free-standing wurtzite (P6_3mc) AlN(0001) slab with 4 cation layers, 2×2 supercell, 3 F⁻ adsorbed on the positive surface and as many H⁺ on the negative surface per 33 Å² cell | r2SCAN+rVV10 (remark: not checked against measurements; sensitive to the arrangement of H; the k-mesh can miss a band edge) | ionisation energy (polarization's positive face): 9.22 eV | ionisation energy (polarization's negative face): 4.35 eV | electron affinity (polarization's positive face): 5.65 eV | electron affinity (polarization's negative face): 0.78 eV | theoretical band gap (counting any surface states): 3.6 eV
freestanding ZrO2 membrane with (001) faces and 6 cation layers, derived from the polar oIII polymorph (Pca2_1), polar axis: c, cell area: 27 Å², H2O uptake: 4 per face per cell, face labels: as-cut polarization | HSE06 on r2SCAN+rVV10 geometries (remark: not checked against measurements; the film left that phase as it relaxed, and what it became depends on the search; some molecules are loosely bound and turn easily; sensitive to the arrangement of H; the k-mesh can miss a band edge) | ionisation energy (polarization's positive face): 6.11 eV | ionisation energy (polarization's negative face): 7.65 eV | electron affinity (polarization's positive face): 1.08 eV | electron affinity (polarization's negative face): 2.61 eV | theoretical band gap (counting any surface states): 5.0 eV
free-standing wurtzite (P6_3mc) GaN(11-20) slab with 7 cation layers, uncovered surfaces | r2SCAN+rVV10 (remark: not checked against measurements; the k-mesh can miss a band edge) | ionisation energy (mean of both faces): 6.10 eV | electron affinity (mean of both faces): 3.96 eV | theoretical band gap (counting any surface states): 2.1 eV
free-standing slab model of the anatase (I41/amd) TiO2 (110) surface containing 6 cation layers, uncovered surfaces | HSE06 on r2SCAN+rVV10 geometries (remark: this method missed its lab check; the k-mesh can miss a band edge) | ionisation energy (from the bulk band edge, mean of both faces): 7.88 eV
a free-standing (001) film of 6 cation layers cut from polar orthorhombic (Pca21) Hf0.5Zr0.5O2, polar axis c, Hf and Zr in alternate planes, 1×2 cell, with 3 × (F⁻ added on the positive face and O replaced by F on the negative face) per 53 Å² cell | one-shot HSE06 on r2SCAN+rVV10 orbitals and geometries (remark: not checked against measurements; it may have no barrier to the lower form; only metastable; the k-mesh can miss a band edge) | ionisation energy (polarization's positive face): 8.20 eV | ionisation energy (polarization's negative face): 8.35 eV | electron affinity (polarization's positive face): 2.65 eV | electron affinity (polarization's negative face): 2.80 eV | theoretical band gap (counting any surface states): 5.5 eV
freestanding HfO2 membrane with (101) faces and 8 cation layers, derived from the tetragonal P42/nmc polymorph, both surfaces with 4 × (2 F in place of one O) per 45 Å² cell each, indexed to a 3.6 Å × 3.6 Å × 5.2 Å cell | one-shot HSE06 on r2SCAN+rVV10 orbitals and geometries (remark: not checked against measurements; it may have no barrier to the lower form; only metastable; the k-mesh can miss a band edge) | ionisation energy (face with the higher vacuum level): 9.00 eV | ionisation energy (face with the lower vacuum level): 8.85 eV | electron affinity (face with the higher vacuum level): 3.03 eV | electron affinity (face with the lower vacuum level): 2.87 eV | theoretical band gap (counting any surface states): 6.0 eV
free-standing wurtzite (P6_3mc) ZnO(11-20) slab with 10 cation layers, H2O coverage of 3 per 29 Å² on each side | one-shot HSE06 on r2SCAN+rVV10 orbitals and geometries (remark: this method missed its lab check; some molecules are loosely bound and turn easily; sensitive to the arrangement of H; the k-mesh can miss a band edge) | ionisation energy (from the bulk band edge, mean of both faces): 6.45 eV
(001)-oriented freestanding β-Ga2O3 (C2/m) film 6 cation layers thick, indices based on a 12.2 × 3.0 × 5.8 Å unit cell, 2×1 supercell, coverage of 2 H2O per 37 Å² on each side | r2SCAN+rVV10 (remark: not checked against measurements; sensitive to the arrangement of H; the k-mesh can miss a band edge) | ionisation energy (mean of both faces): 7.07 eV | electron affinity (mean of both faces): 3.80 eV | theoretical band gap (counting any surface states): 3.3 eV
freestanding Al2O3 thin film with (001) surfaces and 6 cation layers derived from the bulk θ structure (C2/m), indices based on a 11.8 × 2.9 × 5.6 Å unit cell, bare surfaces | r2SCAN+rVV10 (remark: the same calculation in HSE06 missed its lab check; it may have no barrier to the lower form; only metastable; the k-mesh can miss a band edge) | ionisation energy (from the bulk band edge, mean of both faces): 8.16 eV
freestanding HfO2 membrane with (001) faces and 6 cation layers, derived from the polar oIII polymorph (Pca2_1), polar axis along c, 1×2 cell of 52 Å² with 2 In on Hf sites in the middle layers, 1 O vacancy, and 2 each of OH⁻ added on the positive face and H⁺ on the negative face | r2SCAN+rVV10 (remark: not checked against measurements; sensitive to the arrangement of H; the k-mesh can miss a band edge) | ionisation energy (polarization's positive face): 6.68 eV | ionisation energy (polarization's negative face): 7.06 eV | electron affinity (polarization's positive face): 2.53 eV | electron affinity (polarization's negative face): 2.91 eV | theoretical band gap (counting any surface states): 4.2 eV
free-standing rock-salt (Fm-3m) MgO(210) slab with 14 cation layers, uncovered surfaces | r2SCAN+rVV10 (remark: not checked against measurements; the k-mesh can miss a band edge) | ionisation energy (mean of both faces): 5.60 eV | electron affinity (mean of both faces): 1.75 eV | theoretical band gap (counting any surface states): 3.9 eV
a free-standing (100) film of 6 cation layers cut from cubic (fluorite, Fm-3m) CeO2, with 4 H2O taken up on each face per 29 Å² cell | r2SCAN+rVV10 (remark: the same calculation in HSE06 missed its lab check; some molecules are loosely bound and turn easily; sensitive to the arrangement of H; the k-mesh can miss a band edge) | ionisation energy (from the bulk band edge, mean of both faces): 7.30 eV